Crystal, Space group, System, Theory, Remark, Result, experimental value
ScIn3O6, R3, +1.5% biaxial strain in the (0001) plane, GGA-PBEsol, -, lattice constant a 5.546 Å; lattice constant c 14.28 Å; density 6.359 g/cm³; mean distance to the nearest neighbour 2.120 Å; shortest distance from In to its first shell of neighbours 2.143 Å; longest distance from In to its first shell of neighbours 2.284 Å, -
B₂AlSb₃, #20, -, r²SCAN, -, volume 21.6 Å³/atom, -
Nd₂SbO₂, #139, -, GGA-PBE, "doubtful: the run may have ended in a false, metastable or unconverged electronic or spin state", net magnetic moment 1.24 μB/atom, -
GaCu2, I4/mmm, -, PET-MAD-S 1.6 (machine-learned potential), -, formation energy -0.07 eV/atom, -
PZT 50/50, #25, -, SevenNet-l3i5 (machine-learned potential), -, lowest optical phonon at the zone centre (negative if imaginary) -26.25 cm⁻¹, -
barium aluminum tin oxide (BaAl₂SnO₆), #155, -, MACE-MPA-0 (machine-learned potential), -, lowest optical phonon at the zone centre (negative if imaginary) -209.9 cm⁻¹, -
PtCoGeSi, #6, -, PET-OMat-S (machine-learned potential), without LO-TO splitting, highest zone-center phonon frequency 389 cm-1, -
AlBP₂, #12, +1% uniaxial strain along [010], rev-vdW-DF2, -, lattice constant a 24.05 Å; lattice constant b 3.413 Å; lattice constant c 6.019 Å; density 2.719 g/cm³; mean distance to the nearest neighbour 2.039 Å; shortest distance from B to its first shell of neighbours 1.767 Å, -
Mn-Cu-Cd compound MnCuCd₂, #123, +1.2% biaxial strain in the (001) plane, GGA-PBE, -, strain normal to the (001) plane -2.035 %, -
Tb-La-Mn-Pb compound TbLa₂Mn₉Pb₆, #191, -, GGA-PBE, -, formation energy 0.24 eV/atom, -
Pt₃SeS₅, #156, "+3% biaxial strain in the (0001) plane, other dimensions held", GGA-PBE, doubtful: the gap is so narrow that the bands may be crossed or inverted, calculated smallest direct gap 0.617 eV, -
K₂BaMgP₂O₈, #164, -1% biaxial strain in the (0001) plane, r²SCAN, -, lattice constant a 5.371 Å; lattice constant c 7.250 Å; density 3.940 g/cm³; mean distance to the nearest neighbour 1.827 Å; shortest distance from Mg to its first shell of neighbours 2.092 Å; longest distance from Mg to its first shell of neighbours 2.092 Å, -
Ti₂NbS₂Se₄, #156, -, rev-vdW-DF2, -, density 5.078 g/cm³; mean distance to the nearest neighbour 2.512 Å; lattice constant a 3.454 Å; lattice constant c 18.00 Å; mean distance from the Nb site to its 6 nearest neighbours 2.552 Å, -
tin lead silicide (Sn₂Pb₃Si₃), #160, -2% biaxial strain in the (0001) plane, GGA-PBE, -, lattice constant a 4.394 Å; lattice constant c 45.17 Å; density 6.222 g/cm³; mean distance to the nearest neighbour 2.702 Å; shortest distance from Pb to its first shell of neighbours 2.698 Å; longest distance from Pb to its first shell of neighbours 2.963 Å, -
BeCd3S2Se2, P3m1, -0.5% biaxial strain in the (11-20) plane, PW91, -, mean electron effective mass 0.13 m_e, -
cubic Laves phase ScCo₂, -, -, GGA-PBEsol, -, lattice constant a 6.775 Å; density 6.957 g/cm³; mean distance to the nearest neighbour 2.533 Å, a = 6.928 Å (MgCu2 type)
Fe-Ru-Pt-Ni compound Fe₃RuPtNi, #156, -, MACE-MPA-0 (machine-learned potential), not the ground state, volume 13.0 Å³/atom, -
barium nickel aluminum oxide (BaNiAl₄O₈), #44, -, r²SCAN, -, largest spin moment on one atom 1.700 μB, -
tin lead oxide (Sn₃PbO₄), -, "free-standing 2D crystal, +0.8% uniaxial strain in its plane, at right angles to a shortest lattice vector", GGA-PBEsol, doubtful, electron affinity 2.75 eV, -
Al₈As₇Sb, #6, -, GGA-PBEsol, doubtful, static dielectric constant 11.9, -
Pt₂GeSi, #123, at 8 GPa, PET-OMat-S (machine-learned potential), -, volume 15.0 Å³/atom, -
sodium arsenide (NaAs), #123, -, GGA-PBE, -, volume 20.6 Å³/atom, -
silver titanium selenide (AgTi₃Se₆), #164, -, vdW-DF-cx, -, density of states within about 0.2 eV of the Fermi level 0.454 states/eV per atom, -
CSi₅, #156, -, GGA-PBEsol, -, density 2.539 g/cm³; mean distance to the nearest neighbour 2.127 Å; lattice constant a 3.573 Å; lattice constant c 9.018 Å; mean distance from the C site to its 4 nearest neighbours 2.077 Å, -